Calculated properties

1T-SnSe2 (P-3m1, No. 164), -2.25% uniaxial strain parallel to [0001] / MACE-MPA-0+D3(BJ) (machine-learned potential) / strain energy 0.891 meV per atom / σ (uniaxial, tension positive) -0.488 GPa
Sn3Pb3Si2 (P3m1, No. 156), +2% strain along [1-100], no Poisson relaxation / MACE-MPA-0 (machine-learned potential) / strain energy 2.428 meV per atom / σ (uniaxial, tension positive) 1.136 GPa